DFT results

When an O atom (neighbours Ga at 1.85 Å (which has 4 O), In at 2.15 Å (6 O), In at 2.37 Å (4 O), In at 2.44 Å (4 O); 3.06 Å from the defect) at an O vacancy (charge 0; the missing O was bonded to 2 In and 1 Zn; nearest metals In at 1.7 Å, In at 2.0 Å, Zn at 2.6 Å, Ga at 3.4 Å and Ga at 3.7 Å) in amorphous InGaZnO4 is calculated with r2SCAN ΔSCF (remark: not checked against measurements; a learned potential made the glass), the core-electron binding energy shift ΔCEBE of O 1s from the O mean in the defect-free film is -0.67 eV. When an O atom (in a molecule with no bond to the surface; bonded to H and C; accepting an H bond from O, donating an H bond to O) of intact adsorbed 2,2,6,6-tetramethyl-3,5-heptanedione (enol) on (101)-oriented α-cristobalite SiO2 with a single-silanol surface concentration of 4.9 × 10¹⁴ cm⁻² (adsorbed at an areal density of 0.61/nm²) is calculated with PBEsol ΔSCF on r2SCAN+rVV10 geometries (remark: not checked against measurements), the core-level O 1s binding-energy shift (relative to O bonded to H and C in gaseous Hthd) is 0.70 eV.